{"compound": "SnGeSi4", "space_group": "Imm2, #44", "method": "PET-MAD-S 1.6 (machine-learned potential)", "bulk modulus B0 [GPa]": 75}